crystal & symmetry & method & electron Frohlich coupling & electron polaron binding [meV] & electron polaron mass [m_e] & mean longitudinal polar phonon [meV] \\
\hline
Mg$_2$SiO$_4$ (magnesium orthosilicate) & Cmc2$_1$, #36 & r²SCAN & 2.05 & 183 & 0.58 & 87 \\